1. monoclinic TaTi2Ge3 (P2/m): LDA (remark: doubtful: it includes the strain energy of another functional's geometry) formation energy per atom -0.34 eV/atom
2. monoclinic IrN2 (P21/c), -1.2% (010) biaxial strain: HISS theoretical lowest direct bandgap 2.403 eV, strain-induced change in total energy 8.891 meV/atom, average in-plane stress (tensile positive) -13.80 GPa
3. orthorhombic CdSrBaF6 (Imm2): PET-MAD-S 1.6 (machine-learned potential) formation energy per atom -3.63 eV/atom
4. Sn3PbSi2 (Imm2), +1.2% biaxial strain in the (100) plane: PET-OMat-S (machine-learned potential) volume 32.3 Å³/atom